crystal, symmetry, theory, theoretical density [g/cc], E_compound − E_competing phases [meV/atom], cohesive energy [eV/atom]
Sr2LaGaO5, "Fmmm, #69", DFT (r2SCAN), 5.84, 4, 5.71